DFT results

Co1 Cu1 Ti1 (I4mm), under 7.5 GPa / MACE-MPA-0 (machine-learned potential) / volume: 12.5 Å³ per atom